Computed values

Compound; Case; Theory; Remark; Result
fivefold-coordinated site on ScF3(100); "ligand transfer F* + TiCl4 → Cl* + TiFCl3, which hands Cl to a top Sc atom (originally bonded to 5 F; already with 1 Cl in place of as many F), surface area of 1.62 nm² per cell"; ωB97M-V//r2SCAN+rVV10; not checked against measurements; adsorption energy before reaction (negative if bound) -1.26 eV
Si(110), with one F on each top Si atom; "etch step (*Si)SiF3 + H2O(g) → *SiH + SiF3(OH)(g) (H2O breaking the last Si-Si back bond; once the site has reacted with 2 F2), 1.25 nm² cell"; RPBE//r2SCAN+rVV10; not checked against measurements; adsorption energy before reaction (negative if bound) 0.02 eV
bare (110) face of InP; "reaction Sb(CH3)3(g) → Sb(CH3)2* + CH3* (dissociative adsorption; Sb(CH3)2 goes to the P atom and CH3 to the In atom) at two top atoms that face each other across a trough (bare In and bare P), in-plane supercell area of 1.47 nm²"; RPBE//r2SCAN+rVV10; not checked against measurements; "adsorption energy before reaction (negative if bound) -0.22 eV; reaction energy (from the separated reactants to the product) 0.31 eV"
MgF2(110); ligand transfer F* + SOCl2 → Cl* + SOFCl, which hands Cl to a top Mg atom (originally bonded to 5 F), surface area of 1.58 nm² per cell; r2SCAN+rVV10; not checked against measurements; "adsorption energy before reaction (negative if bound) -1.15 eV; reaction energy (from the separated reactants to the adsorbed products, before desorption) -0.05 eV; reaction energy (from the separated reactants to the separated products, in the surface's lowest form found) 0.80 eV"
bare (10-10) surface of AlN; etch step SF6(g) → 3 F (each on 1 Al) + SF3 (on 1 N) (SF6 breaking its S-F bond), simulation cell of 0.93 nm²; rev-vdW-DF2//r2SCAN+rVV10; not checked against measurements; "adsorption energy before reaction (negative if bound) -0.31 eV; reaction energy (from the separated reactants to the product) -5.61 eV"
Si0.5Ge0.5(100), with OH on each dimer's Si and H on its Ge, on alternate sides of the row; etch step (*Ge)2(*GeH)Si(OH) + HBr(g) → (*Ge)2SiBr(OH) + *GeH2 (HBr breaking the Si-Ge dimer bond), at the Si that starts bonded to O at 1.66, Ge at 2.39, Ge at 2.39 and Ge at 2.46 Å, whose 2.46 Å bond breaks, 1.22 nm² cell; rev-vdW-DF2//r2SCAN+rVV10; "not checked against measurements; one random arrangement of the alloy"; "adsorption energy before reaction (negative if bound) -0.45 eV; reaction energy (from the separated reactants to the product) -0.95 eV"
α-cristobalite SiO2(101) with 4.9 single silanols per nm²; "reaction O-H* + Ni(dmamp)2 → O-Ni(dmamp)* + Hdmamp (first ligand exchange; dmamp = 1-dimethylamino-2-methyl-2-propoxo), 1.63 nm² cell"; ωB97M-V//r2SCAN+rVV10; not checked against measurements; "adsorption energy before reaction (negative if bound) -1.86 eV; reaction energy (from the separated reactants to the separated products) -0.50 eV; reaction energy (from the separated reactants to the adsorbed products, before desorption) -1.73 eV; desorption energy of the gaseous product 1.23 eV"
LiF(100); ligand transfer F* + CH3COOH → CH3COO* + HF, which hands CH3COO to a top Li atom (originally bonded to 5 F), 1.18 nm² cell; HSE06-D3(BJ)//r2SCAN+rVV10; not checked against measurements; adsorption energy before reaction (negative if bound) -0.69 eV
fluorinated monoclinic ZrO2(-111) surface at a F coverage of 18.0 nm⁻²; ligand transfer F* + SiHCl(CH3)2 → H* + SiFCl(CH3)2, which hands H to a top Zr atom (originally bonded to 5 F and 3 O), surface area of 1.33 nm² per cell; rev-vdW-DF2//r2SCAN+rVV10; "not checked against measurements; the starting site has a lower form; the surface is metastable, as it has a lower form"; "adsorption energy before reaction (negative if bound) -0.50 eV; reaction energy (from the separated reactants to the adsorbed products, before desorption) 0.27 eV; reaction energy (from the separated reactants to the separated products, in the surface's lowest form found) 0.32 eV"
clean InAs(001)-β2(2×4); reaction H2S(g) → SH* + H* (dissociative adsorption) at the two atoms of one dimer (bare As and bare As), the dimer is a top one, 2.96 nm² cell; rev-vdW-DF2//r2SCAN+rVV10; not checked against measurements; "adsorption energy before reaction (negative if bound) -0.56 eV; reaction energy (from the separated reactants to the product) 0.16 eV"
Ge(111):H (1 H per top Ge); etch step (*Ge)SiCl3 + HF(g) → *GeH + SiCl3F(g) (HF breaking the last Si-Ge back bond), simulation cell of 1.25 nm²; RPBE//r2SCAN+rVV10; not checked against measurements; "adsorption energy before reaction (negative if bound) 0.00 eV; reaction energy (from the separated reactants to the separated products) -1.25 eV; reaction energy (from the separated reactants to the adsorbed products, before desorption) -1.11 eV; desorption energy of the gaseous product -0.14 eV"
NiCl2(10-14); ligand transfer Cl* + Hdmae → dmae* + HCl (dmae = 2-dimethylaminoethoxide), which hands dmae to a top Ni atom (originally bonded to 5 Cl), surface area of 1.44 nm² per cell; RPBE//r2SCAN+rVV10; not checked against measurements; "adsorption energy before reaction (negative if bound) -0.06 eV; reaction energy (from the separated reactants to the adsorbed products, before desorption) 0.45 eV; reaction energy (from the separated reactants to the separated products, in the surface's lowest form found) 0.30 eV"
clean (001) surface of germanium with 2×1 periodicity; "reaction H2O(g) → OH* + H* (dissociative adsorption; OH goes to the Sn atom and H to the Ge atom) at neighbouring atoms of two dimers in one row (bare Ge and bare Sn), A = 2.56 nm² per surface cell"; RPBE//r2SCAN+rVV10; not checked against measurements; "adsorption energy before reaction (negative if bound) -0.22 eV; reaction energy (from the separated reactants to the product) -0.15 eV"
hydroxylated α-Al2O3 substrate, (0001) face, bridging OH site density 15.3 nm⁻²; "reaction O-AlMe2* + N2O → O-AlMe(OMe)* + N2 (oxidant's insertion; following O-H* + AlMe3 → O-AlMe2* + CH4; the grafted Al is bonded to one O and one OH of the surface), A = 1.37 nm² per surface cell"; rev-vdW-DF2//r2SCAN+rVV10; not checked against measurements; "adsorption energy before reaction (negative if bound) -0.30 eV; reaction energy (from the separated reactants to the separated products) -3.03 eV; reaction energy (from the separated reactants to the separated products, at the best site found) -3.31 eV; reaction energy (from the separated reactants to the adsorbed products, before desorption) -3.20 eV; desorption energy of the gaseous product 0.17 eV"
hydroxylated anatase TiO2(001) surface with a terminal OH density of 4.7 nm⁻²; reaction O-H* + GaMe3 → O-GaMe2* + CH4 (first ligand exchange), A = 1.28 nm² per surface cell; HSE06-D3(BJ)//r2SCAN+rVV10; not checked against measurements; "adsorption energy before reaction (negative if bound) -1.01 eV; reaction energy (from the separated reactants to the separated products) -1.58 eV; reaction energy (from the separated reactants to the separated products, at the best site found) -2.11 eV; reaction energy (from the separated reactants to the adsorbed products, before desorption) -1.78 eV; desorption energy of the gaseous product 0.20 eV"
β-Si3N4(0001) surface with 6.0 NH2/nm² and 6.0 NH/nm²; reaction N-H* + BEt3 → N-BEt2* + C2H6 (first ligand exchange), in-plane supercell area of 1.50 nm²; HSE06-D3(BJ)//r2SCAN+rVV10 with a ωB97M-V cluster correction; not checked against measurements; "adsorption energy before reaction (negative if bound) -1.01 eV; reaction energy (from the separated reactants to the separated products) -1.56 eV; reaction energy (from the separated reactants to the adsorbed products, before desorption) -1.78 eV; desorption energy of the gaseous product 0.22 eV"
otherwise H-terminated 3C-SiC(001)-(2×1) surface; reaction SiH2(g) + CH3* → CH2(SiH3)* (insertion in a surface bond) at a surface Si atom, Si-H at a neighbouring site, 1.52 nm² periodic surface cell; r2SCAN+rVV10; "not checked against measurements; a structure isn't fully relaxed"; "adsorption energy before reaction (negative if bound) -0.39 eV; reaction energy (from the separated reactants to the product) -2.76 eV"
LaF3(0001); ligand transfer F* + AlCl2(CH3) → Cl* + AlFCl(CH3), which hands Cl to a top La atom (originally bonded to 9 F), surface area of 1.33 nm² per cell; r2SCAN+rVV10; not checked against measurements; adsorption energy before reaction (negative if bound) -2.23 eV
a-Si2N2O (1.7 NH2 nm⁻², 3.4 OH nm⁻², 3.4 NH nm⁻²); etch step (*N)(*O)2Si(NH2) + HF(g) → (*O)2SiF(NH2) + *NH (HF breaking the Si-N back bond), site: Si, initial bonds: O 1.63 Å, O 1.64 Å, N 1.71 Å, N 1.72 Å, bond broken: 1.72 Å, cell area: 1.18 nm²; HSE06-D3(BJ)//r2SCAN+rVV10; "not checked against measurements; one patch of a glass that a learned potential made; one site of one small amorphous model; the surface is metastable, as it has a lower form"; adsorption energy before reaction (negative if bound) -0.92 eV
clean InN(0001) 2x2, In adatom model; "reaction NH2N(CH3)2(g) → NH2* + N(CH3)2* (dissociative adsorption; NH2 goes to the In rest atom and N(CH3)2 to the In adatom) at an adatom and the nearest rest atom (bare In and bare In), A = 1.30 nm² per surface cell"; r2SCAN+rVV10; "not checked against measurements; its electronic state is in doubt; the surface has already gained unpaired spins"; adsorption energy before reaction (negative if bound) -1.58 eV
(010)-oriented β-Ga2O3 with a hydroxylated surface, 5.8 terminal and 5.8 bridge-bonded OH per nm²; reaction O-H* + InCl3 → O-InCl2* + HCl (first ligand exchange), A = 1.37 nm² per surface cell; HSE06-D3(BJ)//r2SCAN+rVV10; "not checked against measurements; a more strongly bound state lies off this path"; adsorption energy before reaction (negative if bound) -2.20 eV
clean GaSb(110); "reaction Si2H6(g) → SiH3* + SiH3* (dissociative adsorption; SiH3 goes to the Sb atom and SiH3 to the Ga atom) at two bonded surface atoms (bare Ga and bare Sb), 1.58 nm² cell"; HSE06-D3(BJ)//r2SCAN+rVV10; not checked against measurements; "adsorption energy before reaction (negative if bound) -0.80 eV; reaction energy (from the separated reactants to the product) -1.17 eV"
GaAs(110) clean surface; "reaction In(CH3)3(g) → In(CH3)2* + CH3* (dissociative adsorption; In(CH3)2 goes to the As atom and CH3 to the Ga atom) at two top atoms that face each other across a trough (bare Ga and bare As), A = 1.35 nm² per surface cell"; HSE06-D3(BJ)//r2SCAN+rVV10; not checked against measurements; "adsorption energy before reaction (negative if bound) -1.32 eV; reaction energy (from the separated reactants to the product) -1.65 eV"
hydroxylated bixbyite Y2O3(111), with 3.1 bridging OH per nm²; reaction O-H* + ZnEt2 → O-ZnEt* + C2H6 (first ligand exchange), 1.94 nm² cell; RPBE//r2SCAN+rVV10; not checked against measurements; "adsorption energy before reaction (negative if bound) 0.26 eV; reaction energy (from the separated reactants to the separated products) -0.62 eV; reaction energy (from the separated reactants to the adsorbed products, before desorption) -0.39 eV; desorption energy of the gaseous product -0.24 eV"
bare β-Mo2N(001); "etch step *NH + HF(g) → F (on 1 Mo) + *NH-H (HF splitting its H-F bond; once the site has reacted with 1 HF), 1.44 nm² cell"; r2SCAN+rVV10; "not checked against measurements; r2SCAN+rVV10's magnetism here may be an artefact; the surface is metastable, as it has a lower form"; "adsorption energy before reaction (negative if bound) -0.97 eV; reaction energy (from the separated reactants to the product) -1.67 eV"
GaF3(01-12) at its fivefold site; ligand transfer F* + NbCl5 → Cl* + NbFCl4, which hands Cl to a top Ga atom (originally bonded to 5 F), 2.01 nm² cell; r2SCAN+rVV10; not checked against measurements; adsorption energy before reaction (negative if bound) -1.81 eV
clean niobium (110) surface; reaction AlMe3 → AlMe2* + Me* (dissociative adsorption), A = 1.23 nm² per surface cell; rev-vdW-DF2//r2SCAN+rVV10; not checked against measurements; "adsorption energy before reaction (negative if bound) -1.91 eV; reaction energy (from the separated reactants to the product) -2.34 eV"
bare monoclinic HfO2(-111); reaction WF6 → WF5* + F* (dissociative adsorption), 1.31 nm² cell; RPBE//r2SCAN+rVV10; not checked against measurements; "adsorption energy before reaction (negative if bound) -0.79 eV; reaction energy (from the separated reactants to the product) -0.98 eV; reaction energy (from the separated reactants to the product, at the best site found) -0.47 eV"
Cl-covered GaN(0001) having three Cl atoms for each four uppermost Ga; ligand transfer Cl* + Zn(C2H5)2 → C2H5* + ZnCl(C2H5), which hands C2H5 to a top Ga atom (originally bonded to 3 N and 2 Cl), surface area of 1.05 nm² per cell; RPBE//r2SCAN+rVV10; "not checked against measurements; the polar slab has an unscreened field"; "adsorption energy before reaction (negative if bound) 1.25 eV; reaction energy (from the separated reactants to the adsorbed products, before desorption) 1.18 eV"
TiN(111) capped by a complete NH layer occupying the next N layer's sites; "reaction N-TiF3* + NH3 → N-TiF2(NH2)* + HF (co-reactant's ligand exchange; following N-H* + TiF4 → N-TiF3* + HF; the grafted Ti is bonded to one N of the surface), A = 0.93 nm² per surface cell"; r2SCAN+rVV10; not checked against measurements; "adsorption energy before reaction (negative if bound) -0.56 eV; reaction energy (from the separated reactants to the separated products) 1.31 eV; reaction energy (from the separated reactants to the adsorbed products, before desorption) 0.62 eV; desorption energy of the gaseous product 0.69 eV"
OH-covered bixbyite In2O3(111), bridging OH site density 3.4 per nm²; "reaction O-Sn(iPr)(NMe2)2* + H2O → O-Sn(iPr)(NMe2)(OH)* + HNMe2 (co-reactant's ligand exchange; following O-H* + Sn(iPr)(NMe2)3 → O-Sn(iPr)(NMe2)2* + HNMe2; the grafted Sn is bonded to one O of the surface), A = 1.78 nm² per surface cell"; RPBE//r2SCAN+rVV10; not checked against measurements; "adsorption energy before reaction (negative if bound) -0.13 eV; reaction energy (from the separated reactants to the separated products) -0.36 eV; reaction energy (from the separated reactants to the separated products, at the best site found) -0.82 eV; reaction energy (from the separated reactants to the adsorbed products, before desorption) -0.39 eV; desorption energy of the gaseous product 0.03 eV"
β-ZrF4(-111); ligand transfer F* + Hhfac → hfac* + HF, which hands hfac to a top Zr atom (originally bonded to 6 F), 1.80 nm² cell; rev-vdW-DF2//r2SCAN+rVV10; not checked against measurements; "adsorption energy before reaction (negative if bound) -0.76 eV; reaction energy (from the separated reactants to the separated products) 0.02 eV; reaction energy (from the separated reactants to the adsorbed products, before desorption) 0.03 eV; desorption energy of the gaseous product -0.01 eV"